Simulation summary

formula & space group & functional & result \\
\hline
Y4GaAsS2 & P2/m & r2SCAN & lightness (L*) 65; a* coordinate in CIELAB color space 1; yellowness (b*) 4; CIELAB chroma C* 4 \\
ScSn & Pnma & r2SCAN & mean Bader basin volume V_Bader of Sc 13.4 Å³; mean Bader basin volume V_Bader of Sn 34.1 Å³ \\